First-principles data

transition-state theory on HSE06-D3(BJ)//r2SCAN+rVV10 predicts that SiH2Cl2 adsorbed on Ge(100)-(2×1) with two H per dimer, one on each dimer atom (in-plane cell area 1.28 nm², pressure of the gas 10 Pa) (remark: not checked against measurements) has a common logarithm of the fraction of sites occupied by the intact molecule at equilibrium at 250 °C, disregarding reactions of -8.1.
r2SCAN-D4//ωB97X-D3(BJ) predicts that the homogeneous gas reaction in which BCl3 and BH3 swap ligands to yield BHCl2 and BH2Cl (remark: not checked against measurements) has a singlet TS enthalpy at 298 K with respect to the isolated reactants (step 2 of 2) of -26.4 kJ mol⁻¹.
HSE06 ΔSCF on r2SCAN+rVV10 geometries predicts that a Cl atom (in Cl3Si; bonded to Si; one of 3 alike) of reacted SiCl4 (split into Cl3Si (on O) and Cl (on Ga)) on non-crystalline InGaZnO4 carrying 6.9 OH per nm² of surface (coverage 0.86 × 10¹⁴ cm⁻²) (remark: its lab check passed, but had no case like this; one small patch, and a learned potential made the glass; the surface is metastable, as it has a lower form; other products may be lower) has a Cl 2p3/2 binding energy (referenced to the vacuum level of the adsorbate-free surface, calibrated to one measured line) of 205.27 eV.
ωB97M-V//ωB97X-D3(BJ) gives the loss of H⁻ from the loosely bound InH(OH2)⁻ complex to give In(OH2) in the gas phase (remark: not checked against measurements) a dissociation energy D_0 of 2.27 eV.
rev-vdW-DF2 predicts that SiH3(NiPr2) on an otherwise clean Mo(110) surface (coverage 0.89 × 10¹⁴ cm⁻², molecular state) (remark: the same calculation in r2SCAN+rVV10 missed its lab check; at best metastable, as a reacted form is lower in r2SCAN+rVV10) has an adsorption energy (negative if bound) of -2.79 eV.
harmonic transition-state theory on r2SCAN+rVV10//rev-vdW-DF2 gives SiIOCH(CH2N(CH3)2)(CH3)* dissociation to SiI* + dmap* over NiSi(111) (Ni/Si termination) (dmap: 1-dimethylamino-2-propoxide) (remark: the same calculation in rev-vdW-DF2 missed its lab check on barriers; close to its periodic image, so may depend on the cell's size; the barrier may be too low, as DFT didn't follow the whole path) a log10 k_fwd (s⁻¹) at 200 °C of 11.9, a log10 k_fwd (s⁻¹) at 300 °C of 12.0, a log10 k_fwd (s⁻¹) at 400 °C of 12.0 and a log₁₀(k_−1/s⁻¹), reverse step, per site with θ = 1 for each reacting adsorbate, T = 300 °C of 2.6.
ωB97M-V/SMD//B3LYP-D4 with 12 explicit outer waters and a learned potential's vibrations predicts that the aqueous conversion of [Ce(C2H4NO2)(H2O)7]²⁺ (capped square antiprismatic, doublet, ligand bound by 2 carboxyl O) to [Ce(C2H4NO2)(H2O)7]²⁺ (square antiprismatic, doublet, ligand bound by 1 carboxyl O) (ligand, in any protonation state: glycinate) (remark: not checked against measurements; unsure by about 10 kJ/mol) has a standard Gibbs free energy change at 25 °C of 22.0 kJ mol⁻¹.
r²SCAN gives F trapped at a vacancy of Al in OsAl (Pm-3m) (remark: not checked against measurements; the lone vacancy reconstructs, with one Os atom moved from its own site to a site of Al) a common logarithm of the vacancy content per matrix atom that puts half of the F in F–vacancy complexes at 100 °C of -45.0, a common logarithm of the vacancy content per matrix atom that puts half of the F in F–vacancy complexes at 400 °C of -25.2 and a common logarithm of the vacancy content per matrix atom that puts half of the F in F–vacancy complexes at 800 °C of -16.0.
GGA-PBEsol predicts that the band of the O-H stretch of weakly hydrogen-bonded OH bonded to Si (one mode per cell) at the reacting site before the step O-H* + InMe3 → O-InMe2* + CH4 on SiO2(101) (α-cristobalite, 4.9 single silanols/nm²) (in-plane cell area of 1.6 nm²) (remark: such values missed their lab check in r2SCAN+rVV10) has a harmonic frequency of 3493 cm-1.
HSE predicts that N_O–V_O in sinoite (disilicon dinitride oxide) (charge 0, spin 1/2, about Cs symmetry, nucleus: N with 3 Si at 1.72 to 1.75 Å, 2.62 Å from the atom with the most spin, mean of 2 alike) has a spin-up minus spin-down p occupation in the atom's PAW sphere of 0.040 electrons.
LDA gives Sc-doped, O-deficient anatase TiO2 (4 Sc_Ti + 2 V_O in 8 f.u.) (energetically most favorable arrangement found, stress-free cell (C2/m), referred to ideal anatase axes with a ≤ b, mechanically clamped single-domain response at 0 K) (remark: the same calculation in r2SCAN+rVV10 missed its lab check; the anatase cell is partly reconstructed) a smallest principal value of the zero-frequency dielectric tensor of 12.6, a second-largest principal static dielectric constant of 13.5 and a max. principal static k-value of 20.0.
PW6B95-D3(BJ)//ωB97X-D3(BJ) gives the gas-phase oxygen transfer MoO2Cl2 + CO → MoOCl2 + CO2 (remark: the same calculation in ωB97M-V missed its lab check on activation energies) a ΔH‡(298 K) relative to separated reactants on the singlet surface of 114.3 kJ mol⁻¹.
r2SCAN+rVV10 gives an Cu monomer at an A step, the kind with square microfacets, on Cu(111) (remark: this method missed its lab check on barriers) an upper-terrace surface diffusion activation energy, hop mechanism of 0.065 eV, a diffusion barrier for hopping along the lower step edge of 0.348 eV, a step-descent barrier by hopping, from the upper step edge of 0.638 eV, an ES barrier for descent by hopping, E_saddle(step) − E_saddle(terrace) of 0.576 eV, a step-descent barrier by exchange, from the upper step edge of 0.431 eV and an excess energy of the exchange-descent transition state over the terrace-diffusion transition state of 0.369 eV.
r2SCAN+rVV10 gives the reaction Si2H6(g) → Si2H5* + H* (dissociative adsorption) at the two atoms of one dimer (bare Si and bare Si) on clean Si0.5Ge0.5(001)-2×1 (2.46 nm² cell) (remark: this method missed its lab check on barriers; one random arrangement of the alloy) an energy barrier measured from the adsorbed state of 0.27 eV, a transition state energy with respect to the isolated reactants of -0.38 eV, an energy barrier of the reverse step of 2.06 eV and a maximum uphill energy along the reaction pathway, from any state to any later one of 0.27 eV.
scalar-relativistic PBE0 gives a neutral Ne atom interacting with a neutral Tc atom in vacuum (lowest state found, classical two-body scattering using the repulsive portion of V(R), COM collision energy) (remark: not checked against measurements) a diffusion cross section at 100 eV of 3.11 Å², a diffusion cross section at 300 eV of 1.77 Å², a diffusion cross section at 1000 eV of 0.907 Å² and a diffusion cross section at 3000 eV of 0.423 Å².
r²SCAN predicts that wurtzite Al0.83Sc0.17N with Gd on 12.5% of the cation sites (stress-free, one quasi-random Al34Sc8Gd6N48 cell, uniform polarization reversal through the layered hexagonal structure) (remark: the same calculation in r2SCAN+rVV10 missed its lab check; real films switch at far lower fields) has a theoretical intrinsic coercivity from the steepest slope of the polarization-reversal path, forward of 20.1 MV/cm and an Ec,int from the path's maximum slope, backward direction of 22.5 MV/cm.